monoclinic silicon(IV) oxide (SiO₂) [C2/m] by r²SCAN => elastic constant (C11) 67.0 GPa, elastic constant (C12) 47.8 GPa, elastic constant (C13) -1.3 GPa, elastic constant (C22) 73.4 GPa, elastic constant (C23) 26.6 GPa, elastic constant (C33) 83.6 GPa
tetragonal LaY₅Au₄ [P4/mmm] by r²SCAN => elastic constant (C11) 112 GPa, elastic constant (C12) 48.9 GPa, elastic constant (C13) 41.3 GPa, elastic constant (C33) 85.7 GPa, elastic constant (C44) 31.3 GPa, elastic constant (C66) 28.0 GPa
monoclinic Ca₂Ni₂Ga₃ [C2/m] by r²SCAN => elastic constant (C46) 2.0 GPa
orthorhombic trimanganese carbide (Mn₃C) [Pnma] by r²SCAN => elastic constant (C11) 290 GPa, elastic constant (C12) 32.5 GPa, elastic constant (C13) 60.9 GPa, elastic constant (C22) 216 GPa, elastic constant (C23) 54.3 GPa, elastic constant (C33) 245 GPa
triclinic C₁₃H₁₂ClNO₂ [P1̄] by r²SCAN+rVV10 => elastic constant (C24) 0.2 GPa, elastic constant (C25) -0.1 GPa, elastic constant (C26) -1.6 GPa, elastic constant (C34) 1.0 GPa, elastic constant (C35) -3.7 GPa, elastic constant (C36) 1.3 GPa
monoclinic La₂Fe₂Ge₂N [C2/m] by r²SCAN => elastic constant (C46) 10.3 GPa
monoclinic Sr₆IrAu [C2/m] by r²SCAN+rVV10 => elastic constant (C44) 7.4 GPa, elastic constant (C55) 15.7 GPa, elastic constant (C66) 7.6 GPa, elastic constant (C15) -6.1 GPa, elastic constant (C25) 2.0 GPa, elastic constant (C35) -3.4 GPa
rhombohedral MnScSe₃ [R3̄] by r²SCAN => elastic constant (C11) 98.1 GPa, elastic constant (C12) 47.8 GPa, elastic constant (C13) 49.9 GPa, elastic constant (C33) 101 GPa, elastic constant (C44) 25.1 GPa, elastic constant (C14) -0.4 GPa
Ba2ZnS3 [Pnma] by r²SCAN+rVV10 => elastic constant (C44) 26.0 GPa, elastic constant (C55) 32.0 GPa, elastic constant (C66) 27.0 GPa
orthorhombic Ca₂AgSi₃ [Fmmm] by r²SCAN => elastic constant (C11) 188 GPa, elastic constant (C12) 22.1 GPa, elastic constant (C13) 50.2 GPa, elastic constant (C22) 92.5 GPa, elastic constant (C23) 21.5 GPa, elastic constant (C33) 190 GPa
monoclinic Ca₃Ni₄Al₂ [C2/m] by r²SCAN => elastic constant (C11) 98.8 GPa, elastic constant (C12) 40.6 GPa, elastic constant (C13) 44.0 GPa, elastic constant (C22) 135 GPa, elastic constant (C23) 56.0 GPa, elastic constant (C33) 110 GPa
brownmillerite Ca₂MnGaO₅ [Ima2] by r²SCAN+U => elastic constant (C44) 64.8 GPa, elastic constant (C55) 64.8 GPa, elastic constant (C66) 73.0 GPa
triclinic MgNiW₂O₈ [P1] by r²SCAN+U => elastic constant (C44) 66.4 GPa, elastic constant (C55) 66.1 GPa, elastic constant (C66) 72.2 GPa, elastic constant (C14) -4.1 GPa, elastic constant (C15) -25.7 GPa, elastic constant (C16) 9.2 GPa
triclinic C₁₀H₉ClN₂O [P1̄] by r²SCAN+rVV10 => elastic constant (C24) -0.3 GPa, elastic constant (C25) 0.6 GPa, elastic constant (C26) -1.5 GPa, elastic constant (C34) 6.4 GPa, elastic constant (C35) -1.1 GPa, elastic constant (C36) 0.0 GPa
monoclinic Co₂V₂O₅(SeO₃)₂ [P2₁/m] by r²SCAN+U => elastic constant (C11) 79.4 GPa, elastic constant (C12) 31.3 GPa, elastic constant (C13) 40.1 GPa, elastic constant (C22) 128 GPa, elastic constant (C23) 52.7 GPa, elastic constant (C33) 139 GPa
Ni2InGeO6 [P1] by r²SCAN+U => elastic constant (C24) 2.6 GPa, elastic constant (C25) -18.6 GPa, elastic constant (C26) -2.9 GPa, elastic constant (C34) 1.9 GPa, elastic constant (C35) -6.0 GPa, elastic constant (C36) 2.8 GPa